Crystal  Symmetry  Case  Method  Remark  Result
Hf adatom defect in free-standing monolayer MoS2 (2H phase)  -  -  HSE06  the same atoms are lower as another defect; such sites, shapes and spins missed their lab check  net spin moment (charge +2) 2 μB; distance from the Hf atom to its nearest neighbour, S (charge +2) 2.44 Å; height of the Hf atom above the sheet's outer atomic plane (charge +2) 1.59 Å; Bader charge of the Hf atom (charge +2) 1.59 e; distance from the Hf atom to its nearest neighbour, S (charge +1) 2.50 Å; height of the Hf atom above the sheet's outer atomic plane (charge +1) 1.70 Å
SrPd2Bi2  P21/m  r2SCAN structure, axes b < a < c  LAK  without dispersion, so weakly bound layers or chains may lie too far apart  mean Fermi velocity 6.27 ×10⁵ m/s
amorphous Si3N4 with 4.3 NH2 and 4.3 NH per nm²  -  reaction Ru(tmm)(CO)3 → Ru(tmm)(CO)2* + CO (Ru(tmm)(CO)3 = tricarbonyl(trimethylenemethane)ruthenium) at a full inhibitor layer of acetic acid (bound by AcOH + NH2* → C2H3O2* + NH3; 4.3 per nm²), 1.16 nm² cell  optB88-vdW//r2SCAN+rVV10  not checked against measurements; its edge-sharing tetrahedra may be unusually reactive; one patch of a glass that a learned potential made; the slab has a lower form  reaction energy (from the separated reactants to the separated products) 1.24 eV
α-cristobalite SiO2(101) with 4.9 single silanols per nm²  -  Cl atom (in Cl4Ta; bonded to Ta) of the adsorbed product of the step O-H* + TaCl5 → O-TaCl4* + HCl, coverage 0.61 per nm²  r2SCAN ΔSCF on r2SCAN+rVV10 geometries  its lab check passed, but had no case like this; the product may have lower forms  core-level Cl 2p3/2 binding energy (from the vacuum level of the adsorbate-free surface, calibrated to one measured line) 205.39 eV
reaction AlCl3(OH2)(g) + e⁻ → AlCl3⁺(g) + H2O(g) + 2e⁻  -  -  r2SCAN-D4//ωB97X-D3(BJ)  not checked against measurements  thermochemical threshold energy at 0 K 12.26 eV
aqueous cleavage of the Si-O bond of Si(OSi(OH)3)2F-OSi(OH)3 (a cluster model of SiO2) by acid hydrolysis with H3O⁺  -  3 further explicit waters, etchant at 1 mol/L, associative path  ωB97M-V/SMD//B3LYP-D4  this method missed its lab check; probably too high, as the hydronium must stay beside the bond  electronic energy of the reactant complex relative to the separated reactants -50.5 kJ/mol; electronic energy of the first transition state relative to the separated reactants (Si-O forms) 0.8 kJ/mol; electronic energy of the first intermediate relative to the separated reactants (adduct) -0.7 kJ/mol; electronic energy of the second transition state relative to the separated reactants (H transfer) 15.3 kJ/mol; electronic energy of the second intermediate relative to the separated reactants (adduct) 17.1 kJ/mol; electronic energy of the third transition state relative to the separated reactants (Si-O breaks and H transfer) 19.1 kJ/mol
Hf-doped BaTiO3 perovskite (7 Hf replacing Ti per 8 f.u.)  -  one quasi-random cell, stress-free, space group P4/m  LDA  not checked against measurements; its symmetry isn't settled  calculated band gap 2.89 eV
the gas-phase dissociation AlCl(NEtMe) → AlCl + NEtMe  -  -  PBE0-D3(BJ)//ωB97X-D3(BJ)  not checked against measurements  bond dissociation energy at 0 K 1.90 eV
reaction MoHF4(g) + e⁻ → MoHF3(g) + F⁻(g)  -  -  ωB97M-V//ωB97X-D3(BJ)  not checked against measurements  thermochemical threshold energy at 0 K 0.45 eV
fluorinated β-Ga2O3(010), with 2.9 terminal F and 8.7 bridging F per nm²  -  etch step *GaF3 + HCl(g) → *GaF3-Cl + H (on 1 O) (HCl splitting its H-Cl bond), 1.37 nm² cell  r2SCAN+rVV10  not checked against measurements; the surface is metastable, as it has a lower form  adsorption energy before reaction (negative if bound) -0.76 eV; energy of the same dissociation (from the separated reactants to its lowest product found, which may be bonded otherwise than in the equation) -1.10 eV
tetragonal (P42/nmc) phase of Hf0.75Zr0.25O2 doped with La on 12.5% of cation sites, with 3.12% of the O sites vacant for charge compensation  -  stress-free, one quasi-random Hf21Zr7La4O62 cell  r2SCAN+rVV10  not checked against measurements; the tetragonal cell is distorted, and is tetragonal only on average; nearer to cubic than to tetragonal  Hill bulk modulus 198 GPa; Hill shear modulus 78 GPa
OSG (SiCOH) with two methyl groups per three Si atoms (modeled as Si27C18O45H54)  -  reaction Si-O + HF → Si-F + H-O of one molecule with one Si-O bond, at one 1.64 Å bond picked for a low product, with the attacked Si bonded to 3 O and 1 C, and the leaving O to 2 Si at an angle of 134° to the bond  r2SCAN+rVV10  this method missed its lab check on reaction energies; the glass is a bond-switching model  reaction energy (from the free gas and the empty glass, negative if favourable) -0.81 eV
Mo(110) with adsorbed BF3  -  -  optB88-vdW//rev-vdW-DF2  the same calculation in rev-vdW-DF2 missed its lab check  adsorption energy (negative if bound) -0.66 eV; formation energy (against HF(g), BH3(g) and H2(g)) -4.89 eV
InGaZnO4  P2/m  Hf-vacancy pair (Hf_In–Va_In), Ga and Zn ordered in rows, charge -2, on the In site with 6 O at 2.15 to 2.21 Å and the In site with 6 O at 2.17 to 2.23 Å, atom: O with 1 Zn at 1.88 Å and 2 In at 2.06 Å, 2.4 Å from the defect  r²SCAN  -  Bader charge of O (ground state) -1.26 e; change in the Bader charge of O (from the perfect crystal) 0.02 e
Σ33(714)[11-2] symmetric tilt boundary in a bcc W bicrystal  -  -  RPBE  not checked against measurements  work of separation 4.34 J/m²
gaseous IrOBr4  -  name: tetrabromooxoiridium  r2SCAN-D4//ωB97X-D3(BJ)  not checked against measurements; lacks the spin-orbit correction  vertical ionization energy 9.37 eV